Cu₂F₆La (space group No. 12), (010) surface plane, 4.1 Å thick layer by HSE06 => net spin moment 0.11 μB/atom